Calculations on an O atom (bonded to 4 In at 2.15 to 2.28 Å) in low-density a-InGaZnO4 (ρ = 5.53 g/cm³) (melt-quench model no. 8, without defects) with HSE06 on r2SCAN geometries (remark: such values missed their lab check; a learned potential made the glass) yield a quadrupole coupling C_Q of ¹⁷O of 3.40 MHz.
With r2SCAN, we obtain for a Zn atom (neighbours O at 1.92, 2.05, 2.08, 2.10 and 2.11 Å; nearest metal Zn at 2.97 Å) in amorphous indium zinc oxide with an atomic In:Zn ratio of 2:1 (melt-quench model no. 1, without defects) (remark: not checked against measurements; a learned potential made the glass) an initial-state Zn 1s binding-energy shift (relative to its element's mean in the defect-free film) of -0.62 eV.
Calculations on the reaction SiMe2(nBu)(NMe2) → C8H20NSi* + H* (by C-H scission; SiMe2(nBu)(NMe2) = butyl(dimethylamino)dimethylsilane) on pristine Ru(0001) (1.01 nm² supercell, gas pressure 10 Pa) with transition-state theory on optB88-vdW//r2SCAN+rVV10 (remark: r2SCAN+rVV10 missed its lab check on sticking probabilities; crowded by its periodic images) yield a Arrhenius activation energy of the reaction from the adsorbed state (250 °C) of 0.33 eV, a log10 of the rate constant of the reaction from the adsorbed state in s⁻¹ (250 °C) of 9.0, a log10 of the reverse rate constant in s⁻¹ (250 °C) of 3.6 and a log10 of the reaction probability per collision (250 °C) of 0.0.
Calculations on the reaction B-N + HF → B-F + H-N of one molecule with one B-N bond in amorphous SiBCN with 8% H (modelled as Si28B24N54C8H10) (at one 1.43 Å bond picked as typical, with the attacked B bonded to 3 N, and the leaving N to 3 B at angles of 111° and 123° to the bond) with rev-vdW-DF2 on r2SCAN+rVV10 geometries (remark: barely checked against measurements; the glass is a bond-switching model; this glass's gap and easiest reactions may be those of defects; probably about 0.2 eV too low, to judge by coupled cluster on molecules; the attacked bond doesn't fully break) yield a transition-state energy (relative to the free gas and the empty glass) of 0.69 eV and an activation barrier (from the molecule's lowest state beside the bond) of 1.49 eV.
Calculations on the initial uptake of Mo(CO)6 after the inhibitor pivalic acid (100 Pa; a full layer wherever it stays) on Mo(110) (bare) against a-Si3N4 terminated by NH2 at 4.3 per nm² and NH at 4.3 per nm² (precursor supplied at 10 Pa) with transition-state theory on rev-vdW-DF2//r2SCAN+rVV10 (no better than guessing on published processes) (remark: this method missed its lab check on sticking probabilities; first steps on ideal surfaces, not a film's selectivity; one patch of a glass that a learned potential made; the slab has a lower form; this approach missed its lab check on selectivity; uptake on Mo(110) is rough; uptake on Si3N4 is rough) yield a log10 of the uptake rate on Mo(110) over that on Si3N4 (250 °C) of -3.8.
Calculations on Ta(NMe2)5 adsorbed on Si(100)-(2×1), with one H on each dimer atom (0.85 intact molecules per nm²) with r2SCAN+rVV10 (remark: not checked against measurements) yield an adsorption energy (negative if bound) of -0.78 eV.
With PBEsol on HSE06 geometries, we obtain for silicon on the hafnium site (Si(Hf)) in HfO2 (hafnium oxide) [Pca21] (charge -1, spin 1/2, about C1 symmetry, nucleus: O with 3 Hf at 2.06 to 2.12 Å, 2.79 Å from the atom with the most spin) (remark: the electron may be partly the host's own) an isotropic ¹⁷O hyperfine coupling a of -21.8 MHz, an axial ¹⁷O hyperfine coupling b (A∥ = a + 2b) of -3.26 MHz, a quadrupole coupling eQVzz/h of ¹⁷O of 1.35 MHz and a net spin on the atom (in its Voronoi cell) of 0.040 electrons.
With HSE06 on r2SCAN geometries, we obtain for an O atom (bonded to 1 In and 2 Zn at 1.95 to 2.03 Å) in amorphous In-Ga-Zn-O (In:Ga:Zn = 1:3:6) (melt-quench model no. 4, without defects) (remark: such values missed their lab check; a learned potential made the glass) a quadrupole coupling C_Q of ¹⁷O of 6.22 MHz.
With transition-state theory on ωB97M-V//r2SCAN+rVV10, we obtain for the reaction O-H* + Ru(dmpd)2 → O-Ru(dmpd)* + Hdmpd (Ru(dmpd)2 = bis(2,4-dimethylpentadienyl)ruthenium) on hydroxylated m-ZrO2(-111) with 4.5 bridging OH/nm² (1.33 nm² supercell, gas pressure 10 Pa) (remark: r2SCAN+rVV10 missed its lab check on sticking probabilities) a Arrhenius activation energy of the reaction from the adsorbed state (250 °C) of 1.51 eV, a log10 of the rate constant of the reaction from the adsorbed state in s⁻¹ (250 °C) of -2.3, a log10 of the reverse rate constant in s⁻¹ (250 °C) of 5.4 and a log10 of the reaction probability per collision (250 °C) of -9.2.
With LDA, we obtain for NaCl-type AlN with 6.25% Zn and 2.08% Mo substitution on the cation sublattice (fully relaxed Al44Zn3MoN48 supercell, one special quasi-random structure) (remark: not checked against measurements) a lattice constant a of 4.037 Å.
Calculations on the reaction N-H* + Si2H6 → N-SiH3* + SiH4 (first ligand exchange) on β-Si3N4(0001) substrate with reactive-site densities of 6.0 NH2/nm² and 6.0 NH/nm² (1.50 nm² surface cell) with transition-state theory on rev-vdW-DF2//r2SCAN+rVV10 (remark: r2SCAN+rVV10 missed its lab check on barriers) yield a log10 of the rate constant of crossing the barrier in s⁻¹ (from the adsorbed state, 300 °C) of 2.0 and a log10 of the rate constant of crossing the barrier in s⁻¹ (from the adsorbed state, 400 °C) of 3.6.
With HISS, we obtain for silver on the titanium site (Ag(Ti)) in rutile TiO2 [P42/mnm] (net spin moment: 1 μB for charge 0, 0 μB for charge -1, metastable defect configuration for charge 0) (remark: the spin is unsure; depends on the cell's size) a mass-weighted displacement ΔQ between the charge states (0/-1) of 1.13 amu^½ Å and a largest displacement of an atom between the charge states (0/-1) of 0.13 Å.
Calculations on the reaction Zr(NMe2)4 → Zr(NMe2)3* + NMe2* (Zr(NMe2)4 = tetrakis(dimethylamido)zirconium) on pristine Mo(110) (1.12 nm² supercell, gas pressure 10 Pa) with transition-state theory on r2SCAN+rVV10 (remark: this method missed its lab check on sticking probabilities; a higher saddle may lie on the way; crowded by its periodic images; the product can fall back, so it assumes a further step that takes 1 s) yield a log10 of the net rate per site in s⁻¹, ignoring competing reactions (150 °C) of 2.7, a log10 of the net rate per site in s⁻¹, ignoring competing reactions (250 °C) of 2.4, a log10 of the net rate per site in s⁻¹, ignoring competing reactions (350 °C) of 2.2 and a log10 of the net rate per site in s⁻¹, ignoring competing reactions (450 °C) of 2.0.
Calculations on the reaction CH3CH* → CH3C* + H* on Si-terminated ZrSi2(021) (axes c < a < b) with harmonic transition-state theory on RPBE//rev-vdW-DF2 yield a log10 of the forward rate constant in s⁻¹ (200 °C) of 5.1, a log10 of the forward rate constant in s⁻¹ (300 °C) of 6.5, a log10 of the forward rate constant in s⁻¹ (400 °C) of 7.4 and a log10 of the backward rate constant in s⁻¹ (300 °C, per site at unit coverages) of 3.5.
With ωB97M-V//ωB97X-D3(BJ), we obtain for electron-impact dissociative attachment of GaFI gas forming GaI and F⁻ (remark: not checked against measurements) a thermochemical threshold energy at 0 K of -0.11 eV.
Calculations on the gas-phase dissociative ionization e⁻ + Ni(NMe2)2 → Ni(NMe2) + NMe2⁺ + 2 e⁻ with ωB97M-V//ωB97X-D3(BJ) (remark: not checked against measurements; a ground state's spin is unsure; the ion is taken intact, though it has a lower isomer) yield a thermochemical threshold energy at 0 K of 11.62 eV.
With r2SCAN+rVV10 on r2SCAN geometries, we obtain for an extra gallium atom in CH2-bridged organosilicate glass (SiCOH) with a CH2 bridge fraction of 0.25 (most stable site in each amorphous cell, cell-averaged) (remark: not checked against measurements; the glass is a bond-switching model; inside a band) a transition level above valence band (+3/+1) of -0.31 eV.
Calculations on tetraisopropoxohafnium adsorbed on a full inhibitor layer of aniline (bound by aniline → C6H6N* + ½ H2; 2.0 per nm²) on pristine W(110) (1.48 nm² supercell) with rev-vdW-DF2//r2SCAN+rVV10 (remark: not checked against measurements) yield a molecular adsorption energy (negative if bound) of -1.59 eV.
With r2SCAN-D4//ωB97X-D3(BJ), we obtain for the gas-phase dissociation CuH(hfac) → Cu(hfac) + H (hfac: hexafluoroacetylacetonato) (remark: not checked against measurements; the double hybrid and the other functionals disagree) a bond dissociation energy at 0 K of 2.11 eV.
With transition-state theory on optB88-vdW//r2SCAN+rVV10 (no better than guessing on published processes), we obtain for the initial uptake of tricarbonyl(trimethylenemethane)ruthenium after the inhibitor aniline (100 Pa; a full layer wherever it stays) on Cu2O(100) representing native copper oxide (bridging OH density 5.6 nm⁻²) versus a-SiO2 (OH density 4.1 nm⁻²) (precursor supplied at 10 Pa) (remark: r2SCAN+rVV10 missed its lab check on sticking probabilities; first steps on ideal surfaces, not a film's selectivity; one patch of a glass that a learned potential made; the limits are for a further step that takes 1 s or no time; the reference surface relaxed to a lower form; the slab has a lower form; this approach missed its lab check on selectivity; uptake on oxidised Cu may be too low) a lower limit of log10 of the uptake rate on oxidised Cu over that on SiO2 (250 °C) of -35.1, a lower limit of log10 of the uptake rate on oxidised Cu over that on SiO2 (350 °C) of -29.3, a upper limit of log10 of the uptake rate on oxidised Cu over that on SiO2 (250 °C) of -32.8 and a upper limit of log10 of the uptake rate on oxidised Cu over that on SiO2 (350 °C) of -25.4.
With HSE06//r2SCAN+rVV10, we obtain for the removal of one surface atom as H2O(g) on fluorinated wurtzite-phase ZnO(10-10) in a rearranged configuration with surface fluorine, at an adsorbed HF loading of 6.0/nm² (1.34 nm² surface cell) (remark: not checked against measurements; a rebuilt layer, which a real surface needn't reach; an upper bound) a removal energy (at the easiest site found, with any ligands taken from the surface) of 1.93 eV.
Calculations on (2,4-dimethylpentadienyl)(ethylcyclopentadienyl)ruthenium adsorbed on a full inhibitor layer of butylphosphonic acid (bound by BuPO3H2 + OH* → PC4H10O3* + H2O; 0.7 per nm²) on methylated amorphous SiO2 with 2.8 Si-CH3/nm² and 1.4 OH/nm² (model of SiOCH) (1.45 nm² supercell, gas pressure 10 Pa) with transition-state theory on ωB97M-V//r2SCAN+rVV10 (remark: not checked against measurements; one patch of a glass that a learned potential made; the slab may have a lower form; with estimated vibrations) yield a log10 of the equilibrium fractional coverage by the intact molecule, ignoring reactions (250 °C) of -6.6.
With HSE06, we obtain for ruthenium at an interstitial site (Ru(i)) in bixbyite Y2O3 (remark: a lower state may be missing; this method missed its lab check) a lowest stable charge of -2 e.
Calculations on AlMe2F adsorbed on bare Cu(111) (1.14 intact molecules per nm²) with r2SCAN+rVV10 (remark: this method missed its lab check; counts from the monomer, though the vapour can be largely dimers) yield an adsorption energy (negative if bound) of -1.06 eV.
Calculations on wurtzite GaN doped with 16.7% Y on the cation sites ((0001) film, +3% biaxial strain, one Ga40Y8N48 SQS) with r2SCAN (remark: not checked against measurements) yield an electromechanical coupling kt² of 9.8 %.
Calculations on a C atom (bonded to O and 2 C; one of 4 alike) of gaseous bis(acetylacetonato)palladium (Pd(acac)2) (molecule in vacuo) with RPBE ΔSCF on r2SCAN+rVV10 geometries (remark: its lab check passed, but lacked some of these elements) yield a core-level C 1s binding energy (from the vacuum level, calibrated to one measured line) of 291.77 eV and a core-level C 1s binding-energy shift (relative to C bonded to 4 H in gaseous CH4) of 0.93 eV.
With PBEsol, we obtain for diffusion of the Ni self-interstitial along the coincidence interface of NiAl(110) with Ru(0001) (CSL-type match of 8:15 surface cells, in-plane rotation 30°, Ru strain -0.2% and -2.2%) (remark: the same calculation in r2SCAN missed its lab check; an idealized interface; a path might leave an antisite behind) a migration barrier (along [001]) of 1.10 eV.
Calculations on the Al-O hydrolysis step in acidic wet etching of Al2O3 (modeled by the Al(OH)2(H2O)-OAl(OH)2(H2O) cluster) with aqueous H3O⁺ (hydrolysis reaction, 3 additional explicit waters, etchant concentration 1 mol/L) with PBE0-D3(BJ)/SMD//B3LYP-D4 (remark: this method missed its lab check; the change with temperature is unreliable; the metal has fewer neighbors than in many solids, so may react far more easily than its film; the metal may hold too few waters; ωB97M-V's barriers on metals are below measured ones; forms with a further bridge, which can be much lower, were left out) yield a log10 of the Eyring rate per bond in s⁻¹ (80 °C, 1 mol/L of etchant) of 5.1 and a log10 of the Eyring rate per bond in s⁻¹ (160 °C, 1 mol/L of etchant) of 6.2.
Calculations on polar orthorhombic (Pca21) HfO2 with Gd on 12.5% of the cation sites, Si on 6.25% of the cation sites and compensating vacancies on 3.12% of the O sites (stress-free, one quasi-random Hf26Gd4Si2O62 cell, single domain, axis 1 the long one and 3 along the polarization as counted from fluorite) with LDA (remark: not checked against measurements; the polar phase is strongly distorted) yield a piezoelectric constant d31 of -4.0 pm/V, a piezoelectric constant d32 of -1.9 pm/V, a piezoelectric constant d15 of -0.2 pm/V and a piezoelectric constant d24 of 10.4 pm/V.
Calculations on the reaction O-H* + Al(OiPr)3 → O-Al(OiPr)2* + iPrOH (first ligand exchange) on hydroxylated α-Al2O3(0001), with 15.3 bridging OH per nm² (1.37 nm² cell) with r2SCAN+rVV10 yield a zero-point correction to the activation barrier (from the adsorbed state) of -0.12 eV, a zero-point correction to the transition-state energy (relative to the separated reactants) of -0.12 eV and a zero-point correction to the adsorption energy before reaction of 0.00 eV.
Calculations on a vacancy–carbon defect pair (Va(Si)–C(Si)) in zinc blende SiGe (an ordered alloy, charge +1, spin 1/2, about Cs symmetry, nucleus: Si with 4 Ge at 2.39 to 2.44 Å, 5.63 Å from the atom with the most spin) with HSE06 (remark: sensitive to the k-mesh) yield a net spin on the atom (in its Voronoi cell) of 0.020 electrons, a net s spin on the atom (in its PAW sphere) of 0.002 electrons and a net p spin on the atom (in its PAW sphere) of 0.008 electrons.
Calculations on SiFI3 adsorbed on Si-terminated tetragonal WSi2(112) with detailed balance with unit sticking on optB88-vdW//rev-vdW-DF2 (remark: the same calculation in rev-vdW-DF2 missed its lab check on binding energies) yield a log10 of the desorption rate constant in s⁻¹ (200 °C) of 8.7, a log10 of the desorption rate constant in s⁻¹ (300 °C) of 10.1 and a log10 of the desorption rate constant in s⁻¹ (400 °C) of 11.1.